| Crystal | Space group | System | Functional | Remark | Surface energy σ [J/m^2] |
|---|---|---|---|---|---|
| (110) CePtBi surface | No. 216 | 9.6 Å thick | MS1 | - | 1.05 |
| (11-20) BaAlSnH surface | No. 156 | 6.9 Å thick | r2SCAN+rVV10 | doubtful: it includes the strain energy of another functional's geometry | 0.92 |
| (101) Al8Si surface | No. 139 | 3.6 Å thick | PET-OMat-S (machine-learned potential) | - | 1.03 |
| (100) K2CuVSe4 surface | No. 70 | 6.9 Å thick | r2SCAN+rVV10 | doubtful: it includes the strain energy of another functional's geometry | 0.87 |